formula	functional	remark	log₁₀(k1/s⁻¹), forward step, per site with θ = 1 for each adsorbed reactant, T = 200 °C	log₁₀(k1/s⁻¹), forward step, per site with θ = 1 for each adsorbed reactant, T = 300 °C	log₁₀(k1/s⁻¹), forward step, per site with θ = 1 for each adsorbed reactant, T = 400 °C	common logarithm of the rate constant of the back reaction in s⁻¹ per site, at 300 °C and unit coverages
the reaction CH3C(C)C(C)CH* + O* → CH2C(C)C(C)CH* + OH* on Ru(10-11)	harmonic transition-state theory on r²SCAN+rVV10//rev-vdW-DF2	the same calculation in rev-vdW-DF2 missed its lab check on barriers; the barrier may be too low, as DFT didn't follow the whole path	-0.4	1.8	3.4	4.4